First-principles data

compound & symmetry & experimental value & functional & formation energy [eV per atom] \\
\hline
CHPO & P3m1 & - & optB86b-vdW & -0.64 \\
ZrBeP & P4/nmm & - & PBEsol & -0.76 \\
BaSmMn$_{2}$O$_{6}$ & Imm2 & - & r2SCAN & -2.75 \\
Cu$_{2}$ZrCl$_{6}$ & P$\bar{1}$ & - & r2SCAN+D4 & -1.47 \\
CsAg$_{3}$Te$_{2}$ & C2/m & - & r2SCAN & -0.49 \\
InSb2S4Cl & C2/m & - & r2SCAN+rVV10 & -0.62 \\
Hf2CuH3 & P4/nmm & - & r2SCAN & -0.43 \\
Pt$_{2}$PdSi & I4/mcm & - & r2SCAN & -0.52 \\
Ba$_{3}$WO$_{5}$Cl$_{2}$ & Imm2 & - & r2SCAN+rVV10 & -2.96 \\
YH$_{2}$Se$_{2}$Br & P2$_{1}$/m & - & rev-vdW-DF2 & -0.93 \\
Li4AuN & Pmma & - & r2SCAN & -0.40 \\
Na$_{4}$LiAgBi$_{2}$ & P$\bar{6}$m2 & - & r2SCAN & -0.45 \\
SbSeI & C2/m & SbSeI (Pnma): formation enthalpy = -22.3 kcal/mol (vapour pressure measurement) & r2SCAN+D4 & -0.36 \\
TcRu$_{2}$B$_{5}$ & P$\bar{6}$m2 & - & B3LYP & -0.38 \\
MgFeAlH6 & F-43m & - & r2SCAN & -0.06 \\
CaSb3O4I3 & Cm & - & optB86b-vdW & -1.38 \\
NaLaCd$_{2}$O$_{4}$ & C2/c & - & r2SCAN & -2.05 \\
Ca$_{3}$MgN & P6$_{3}$/mmc & - & r2SCAN+rVV10 & -0.56 \\
Tc$_{6}$RuRh & P3m1 & - & r2SCAN & -0.06 \\
LiTiN$_{3}$ & C2/m & - & r2SCAN & -1.01 \\
PdZr$_{2}$Se$_{2}$S$_{2}$ & Pm & - & r2SCAN & -1.42 \\
Li$_{2}$ZnGa & F$\bar{4}$3m & - & PBEsol & -0.32 \\
Li$_{2}$BC & R$\bar{3}$m & - & r2SCAN & -0.32 \\
PdIBr & P2$_{1}$/c & - & HSE06+D3 & -0.36 \\